We ran r2SCAN on MgV2N3 [Cm] and found that its largest atomic moment is 0.95 μB and its magnetisation is 0.00 T.

When a triclinic TaTe<sub>2</sub>Cl<sub>6</sub>(01-1) slab [P-1] is calculated with r2SCAN+rVV10, the surface energy is 0.2 J/m2.

We ran r2SCAN on a rhombohedral Co<sub>3</sub>MnTaSc(10-11) slab [R3m] and found that its surface energy is 2.3 J/m2.

We ran r2SCAN on monoclinic BeMgSiB<sub>5</sub> [P2<sub>1</sub>/c] and found that its formation energy is -0.1 eV/atom.